Computed values

- CaIrGe2 in Cmcm: r2SCAN DOS at EF with SOC 0.43 per eV per atom
- In₃AgY₄ in P4/mmm: r2SCAN reflectance (λ = 450 nm) 56 %, reflectance (λ = 550 nm) 57 %, reflectance (λ = 633 nm) 56 %, reflectance (λ = 650 nm) 56 %
- ScFeBa₂O₆ in Fm-3m: r2SCAN+U electron band mass 4.10 mₑ
- Zn₃Rh₂ in P4/m: r2SCAN rhodium 4d occupation number per atom 8.8, Rh 4d-band center vs. EF (occupied states) -2.19 eV, zinc 3d occupation number per atom 10, Zn 3d-band center vs. EF (occupied states) -7.15 eV
- PtIrSr₂N in P4/mmm: r2SCAN heat of formation -0.7 eV/atom
- HfLiRbO₃ in Cmcm: r2SCAN r²SCAN bandgap excluding SOC 4.65 eV
- RhMnLi₄O₆ in C2: r2SCAN+U Curie-Weiss temperature θCW -9.1 K
- LaPdZn3 in P63/mmc: r2SCAN average Bader charge of La 1.35 e, average Bader charge of Pd -0.68 e, average Bader charge of Zn -0.22 e
- NiRbCsH₆ in P3m1: r2SCAN r²SCAN bandgap excluding SOC 3.57 eV
- CdLi₂GeCl₆ in R3: r2SCAN computed smallest valence-to-conduction band separation at the same k-point 3.70 eV
- Ga₂ZnAuCu₅ in Cmc2₁: r2SCAN average Bader charge of Cu -0.06 e, average Bader charge of Au -0.74 e, average Bader charge of Zn 0.38 e, average Bader charge of Ga 0.34 e
- Ba2AgTeO6 in I4/m: r2SCAN net magnetization 0.0 μ_B/atom
- VTiSr₂O₆ in C2/m: r2SCAN+U mean Bader atomic volume of strontium 15.3 Å3, mean Bader atomic volume of titanium 6.6 Å3, mean Bader atomic volume of vanadium 6.6 Å3, mean Bader atomic volume of oxygen 12.2 Å3
- CsV2O5 in P21/c: r2SCAN+U splitting between the top valence band and the next same-spin band 0.02 eV
- Al₄CuCa in Cmcm: r2SCAN density of states at the Fermi level 0.24 per eV per atom
- ZnNi₄Ti₅ in P4/mmm: r2SCAN resistivity × MFP, worst axis 39.1 ×10⁻¹⁶ Ω m²